Pd2P (palladium phosphide) in Fm-3m, #225, Zn-on-Pd substitution, sublattice concentration 1/16 | HISS | D(E) averaged from about 0.4 eV below to about 0.4 eV above E_F: 0.408 states/eV per atom
Fe18ReGe17 in P-62m | HSE06 | D(E) averaged from about 0.4 eV below to about 0.4 eV above E_F: 0.350 states/eV per atom | spin polarization near the Fermi level: -2.33 % | max. atomic spin moment m_s: 2.841 μ_B
WC-type TaN, Pd-on-Ta substitution, with 12.5% palladium | rev-vdW-DF2 | D(E) averaged from about 0.4 eV below to about 0.4 eV above E_F: 0.284 states/eV per atom
Zr6CoIn2 in P-62m, Ta substituting for Zr (13-fold site), 1 in 18 | PBEsol | D(E) averaged from about 0.4 eV below to about 0.4 eV above E_F: 1.091 states/eV per atom
Y3RhPd2In2Sn in Cm, #8, neutral Y on the In site, periodic cell with 27 atoms | r²SCAN | D(E) averaged from about 0.4 eV below to about 0.4 eV above E_F: 0.560 states/eV per atom
intermetallic Pd3PtNi4Sn8 in I4mm, #107 | vdW-DF2 | D(E) averaged from about 0.4 eV below to about 0.4 eV above E_F: 0.486 states/eV per atom
intermetallic Ca3Ag2Zn in Cmmm, #65, neutral interstitial H atom, periodic cell with 24 atoms | vdW-DF-cx | D(E) averaged from about 0.4 eV below to about 0.4 eV above E_F: 0.650 states/eV per atom
YAu2Al4Si (yttrium gold aluminum silicide) in P4/nmm, #129, Pt-on-Au substitution (5-fold site), sublattice concentration 1/8 | HSE12 | D(E) averaged from about 0.4 eV below to about 0.4 eV above E_F: 0.191 states/eV per atom
La3FeGa3Ge2 (lanthanum iron gallium germanide) in P31m, #157, neutral interstitial La, periodic cell with 27 atoms | PBEsol | D(E) averaged from about 0.4 eV below to about 0.4 eV above E_F: 0.538 states/eV per atom
YPt2Ge in Pnma, In substituting for Ge, 1 in 8 | r2SCAN+SOC | D(E) averaged from about 0.4 eV below to about 0.4 eV above E_F: 0.328 states/eV per atom
Y2AlFeI2 in Cm | LDA | D(E) averaged from about 0.4 eV below to about 0.4 eV above E_F: 0.743 states/eV per atom | spin polarization near the Fermi level: -15.15 % | max. atomic spin moment m_s: 0.580 μ_B
intermetallic Sr2MgIn7 in P-4m2, #115 | r2SCAN+SOC | D(E) averaged from about 0.4 eV below to about 0.4 eV above E_F: 0.273 states/eV per atom
La2RuIrP2O2 in P-4m2, #115, neutral P on the Ir site, periodic cell with 32 atoms | vdW-DF2 | D(E) averaged from about 0.4 eV below to about 0.4 eV above E_F: 0.204 states/eV per atom
intermetallic Sr2Bi3 in C2/m, #12, Ag-on-Bi substitution (9-fold site), sublattice concentration 1/15 | HSEsol | D(E) averaged from about 0.4 eV below to about 0.4 eV above E_F: 0.218 states/eV per atom
intermetallic AgCu2Zn3 in P4/mmm, #123, neutral vacant Cu site, periodic cell with 24 atoms | r²SCAN | D(E) averaged from about 0.4 eV below to about 0.4 eV above E_F: 0.251 states/eV per atom
intermetallic MoIr3 in P63/mmc, #194, Zr-on-Ir substitution, with 16.7% zirconium | HSE06 | D(E) averaged from about 0.4 eV below to about 0.4 eV above E_F: 0.527 states/eV per atom